## Ir5BaB3 (C2, #5)
r²SCAN results
formation energy per atom: -0.40 eV/atom

## TiAl6Ni6SrO18 (R-3, #148)
HSE results
formation energy per atom: -2.49 eV/atom

## NiBiO3 (R3, #146)
r2SCAN+U results
formation energy per atom: -1.18 eV/atom

## IrHfBa2O6 (P6_3/mmc, #194)
r²SCAN results
formation energy per atom: -2.76 eV/atom

## BiVO4 (Cmc21)
r²SCAN results
formation energy per atom: -2.01 eV/atom

## Fe14W3Ta9 (R3m, #160)
r²SCAN results
formation energy per atom: -0.07 eV/atom

## HgMg2O3 (P6_3/mmc, #194)
r2SCAN+rVV10 results
formation energy per atom: -2.15 eV/atom

## WBa2PN5 (Pnma, #62)
r²SCAN results
formation energy per atom: -1.00 eV/atom

## SnAuF3 (P2_1/m, #11)
r2SCAN+rVV10 results
formation energy per atom: -1.90 eV/atom

## NiIr7 (Fm-3m)
r²SCAN results
formation energy per atom: 0.01 eV/atom

## NiBBi (Pc, #7)
r2SCAN+rVV10 results
formation energy per atom: -0.09 eV/atom

## Sr2LaSi (Cmcm)
r²SCAN results
formation energy per atom: -0.35 eV/atom

## GaMn3Zr2 (P6_3/mmc, #194)
r²SCAN results
formation energy per atom: -0.32 eV/atom

## h-ScN (P63/mmc)
r²SCAN results
formation energy per atom: -2.06 eV/atom
experiment: ScN (Fm-3m): formation enthalpy = -284.5 kJ/mol (single crystal, 298 K)

## MnYSr2O5 (Pmma, #51)
r2SCAN+U results
formation energy per atom: -2.98 eV/atom

## Fe2NiO4 (Pma2, #28)
r2SCAN+U results
formation energy per atom: -1.58 eV/atom
experiment: Fe2NiO4 (cubic, Fd-3m): formation enthalpy = -1077 kJ/mol